Computed values

With DFT-PBEsol, we obtain for a (100) film of TaAsO5 (about 10 Å thick (on the ordered crystal's own axes), with S for the outermost O) a mean distance to the nearest neighbour of 1.794 Å, a height between the outermost atoms of 10.60 Å and a distance from a replaced site to the nearest atom of the rest of the film of 2.040 Å.